Simulation summary

An O atom (bonded to 2 In and 2 Zn; 2.58 Å from the defect) at interstitial H (charge -1; as H on metal; nearest metals Zn at 1.6 Å, Zn at 1.9 Å, In at 2.5 Å, Zn at 2.7 Å and In at 2.8 Å) in InGaZnO4 quenched into the amorphous state at 3 K ps⁻¹ was studied in LAK on r²SCAN geometries (remark: such values missed their lab check; a learned potential made the glass; usually not the lowest form at this charge; includes a lasting rearrangement of the glass), where its C_Q (e²qQ/h) of ¹⁷O equals -2.09 MHz.
Within PBE0-D3(BJ)//ωB97X-D3(BJ), the gas-phase electron-impact dissociative ionization Ru(N2) + e⁻ → N2⁺ + Ru + 2e⁻ (remark: not checked against measurements; an atom's spin-orbit lowering may be too small) is found to have a minimum energy thermochemically required for the reaction at 0 K of 16.42 eV.
gaseous NbCl4(NCO)⁻ (doublet, anion of: tetrachloro(isocyanato)niobium) was studied in ωB97X-D3(BJ), where its net Hirshfeld charge on the Nb atom equals 0.65 e, its lowest Hirshfeld (stockholder) charge at any one chlorine centre equals -0.36 e, its maximum Hirshfeld atomic charge q_max(Cl) equals -0.28 e, its Hirshfeld charge on the isocyanato ligand equals -0.37 e, its spin population (Hirshfeld) of the niobium atom equals 0.80 and its minimum Hirshfeld atomic spin population ρ_s(Cl) equals 0.04.
the reaction SiBr* + H* → HBr* + Si* on Si-terminated tetragonal WSi2(112) was studied in harmonic transition-state theory on rev-vdW-DF2 (remark: this method missed its lab check on barriers), where its log10(k_f/s⁻¹) at 200 °C, per site at unit coverages equals -0.6, its log10(k_f/s⁻¹) at 300 °C, per site at unit coverages equals 1.8, its log10(k_f/s⁻¹) at 400 °C, per site at unit coverages equals 3.6 and its log10 of the reverse rate constant in s⁻¹ at 300 °C, per site at unit coverages equals 11.6.
Within ωB97X-D3(BJ), the reactant complex of the gas-phase ligand exchange AlH(CH3)2 + SiH3N(CH3)2 → AlH(N(CH3)2)(CH3) + SiH3CH3 (spin multiplicity 1) is found to have a r_Si–C (bond formed during the reaction) of 3.86 Å and a Mayer bond order of the Si–C bond formed in the reaction of 0.00.
Within B2GP-PLYP-D3(BJ)//ωB97X-D3(BJ), gaseous HfF4(NCMe) (name: (acetonitrile)tetrafluorohafnium) (remark: not checked against measurements; an electronic state is unsure) is found to have a VIE of 13.79 eV.
N_O in amorphous In-Ga-Zn-O (In:Ga:Zn = 2:2:1) (3-fold O site, pre-defect distances 1.82/1.86 Å to Ga and 1.95 Å to Zn) was studied in HSE06 (remark: a learned potential made the glass; not checked against measurements, and a related check on crystals missed; the RPA puts such levels lower in energy; one site in one model), where its (+/−) transition level below the conduction band equals 0.53 eV.
the reaction Hf(N(CH3)2)* → Hf(CH3NCH2)* + H* on Hf/N-terminated HfN(100) was studied in harmonic transition-state theory on RPBE//rev-vdW-DF2 (remark: the program warned about an electronic state; the barrier may be too low, as DFT didn't follow the whole path), where its log₁₀ of the forward rate constant k_f (s⁻¹) at 200 °C equals 8.3, its log₁₀ of the forward rate constant k_f (s⁻¹) at 300 °C equals 9.1, its log₁₀ of the forward rate constant k_f (s⁻¹) at 400 °C equals 9.6 and its log10 of the reverse rate constant in s⁻¹ at 300 °C, per site at unit coverages equals 6.2.
BMe3 adsorbed on bare Cu(111) (coverage 1.14 per nm², intact) was studied in vdW-DF2 (remark: the same calculation in r2SCAN+rVV10 missed its lab check), where its E_ads (negative for stable adsorption) equals -0.33 eV.
Within r²SCAN+rVV10, interstitial Ta in α-GeSe (space group Pnma) (remark: this charge state isn't settled) is found to have a nearest-neighbor Ta-Se distance (charge state +4) of 2.52 Å, a nearest-neighbor Ta-Se distance (charge state +3) of 2.38 Å, a nearest-neighbor Ta-Se distance (charge state +2) of 2.42 Å, a nearest-neighbor Ta-Se distance (charge state +1) of 2.46 Å and a nearest-neighbor Ta-Se distance (charge state -1) of 2.48 Å.
The reaction N-H* + PH2(tBu) → N-PH(tBu)* + H2 (PH2(tBu) = (tert-butyl)phosphine) on amorphous Si2N2O substrate exposing 1.7 NH2, 3.4 OH and 3.4 NH sites per square nanometer (supercell area 1.18 nm², p_gas = 10 Pa) was studied in transition-state theory on ωB97M-V//r²SCAN+rVV10 (remark: r2SCAN+rVV10 missed its lab check on sticking probabilities; its edge-sharing tetrahedra may be unusually reactive; one patch of a glass that a learned potential made; the slab has a lower form; with estimated vibrations), where its log10[k(250 °C)/s⁻¹] for the adsorbed precursor state reacting equals -12.0.
The reaction MoCl5 → MoCl5* (between the inhibitors) at a full inhibitor layer of butanethiol (bound by BuSH → C4H9S* + ½ H2; 5.9 per nm²) on bare Mo(110) (1.54 nm² cell) was studied in r²SCAN+rVV10 (remark: not checked against measurements; the inhibitors move aside, over an unknown barrier), where its reaction energy from the separated reactants to the adsorbed products equals -2.24 eV.